First-principles data

Within PET-OMat-S (machine-learned potential), Y4IrAg3 (110) (P4/mmm) (t_film = 12.4 Å) is found to have a surface energy of 0.85 J/m².

Within HSE, Co3Cu (11-20) (R-3m) (t_film = 4.9 Å) (remark: doubtful: it includes the strain energy of another functional's geometry) is found to have a surface energy of 1.91 J/m².

AcZnAsO (101) (P4/nmm) (t_film = 7.6 Å) was studied in PET-MAD-S 1.6 (machine-learned potential), where its surface energy equals 0.79 J/m².

Within GGA-PBEsol, MgZnGa (110) (C2/m) (t_film = 11.1 Å) is found to have a surface energy of 1.05 J/m².

Within r²SCAN, Ti2Rh (110) (I4/mmm) (t_film = 8.6 Å) is found to have a surface energy of 2.28 J/m².

Within HISS, the (110) surface of YScCu2 (P4/mmm) (7.0 Å film) (remark: doubtful: it includes the strain energy of another functional's geometry) is found to have a surface energy of 1.24 J/m².

Within GGA-PBEsol, TaNbWMo (110) (F-43m) (t_film = 6.8 Å) is found to have a surface energy of 3.08 J/m².

AuCu2Sn3 (10-10) (P-3m1) (t_film = 3.6 Å) was studied in GGA-PBEsol, where its surface energy equals 0.74 J/m².

ilmenite-type NiTiO3 (11-20) (t_film = 7.5 Å) was studied in rigid-ion Morse (force field) (remark: not the ground state), where its surface energy equals 1.76 J/m².

Within WC, BaTeS3 (001) (Pnma) (t_film = 16.5 Å) (remark: doubtful: it includes the strain energy of another functional's geometry) is found to have a surface energy of 0.33 J/m².

Ba7Sr4Ca (10-10) (P-3m1) (t_film = 5.8 Å) was studied in PET-MAD-S 1.6 (machine-learned potential), where its surface energy equals 0.40 J/m².

In2PSb (110) (I-42d) (t_film = 8.8 Å) was studied in r²SCAN, where its surface energy equals 0.54 J/m².

Within HSE12, WMo2Co2 (110) (I4mm) (t_film = 8.8 Å) (remark: doubtful: it includes the strain energy of another functional's geometry) is found to have a surface energy of 3.10 J/m².

YPd3Au4 (100) (Immm) (t_film = 5.9 Å) was studied in r²SCAN, where its surface energy equals 1.40 J/m².

Within OFR2, Pt2Ni5Ga2 (001) (C2/m) (t_film = 11.0 Å) (remark: doubtful: it includes the strain energy of another functional's geometry) is found to have a surface energy of 1.75 J/m².

Within HSE, Ag9Cu (110) (C2/m) (t_film = 11.2 Å) (remark: doubtful: it includes the strain energy of another functional's geometry) is found to have a surface energy of 0.95 J/m².

CsTlTeSe2 (010) (C2/m) (t_film = 8.1 Å) was studied in r²SCAN+SOC (remark: doubtful: it includes the strain energy of another functional's geometry), where its surface energy equals 0.25 J/m².

Within GGA-PBEsol, the (010) surface of Ba3Ge4 (Immm) (7.5 Å film) is found to have a surface energy of 0.82 J/m².

CuAsTe3 (010) (Cmc2_1) (t_film = 9.3 Å) was studied in optPBE-vdW (remark: doubtful: it includes the strain energy of another functional's geometry), where its surface energy equals 0.27 J/m².

KRhSe2 (10-10) (P-3m1) (t_film = 16.5 Å) was studied in GGA-PBEsol, where its surface energy equals 0.53 J/m².

BaSr2Zn (110) (P4/mmm) (t_film = 8.4 Å) was studied in SOGGA (remark: doubtful: it includes the strain energy of another functional's geometry), where its surface energy equals 0.45 J/m².

ScZrRuAg (110) (P4mm) (t_film = 4.5 Å) was studied in r²SCAN, where its surface energy equals 1.40 J/m².

Within HSE, SrAuIn (010) (Pnma) (t_film = 9.5 Å) (remark: doubtful: it includes the strain energy of another functional's geometry) is found to have a surface energy of 0.74 J/m².

BaSiF6 (11-20) (R-3m) (t_film = 10.8 Å) was studied in r²SCAN, where its surface energy equals 0.34 J/m².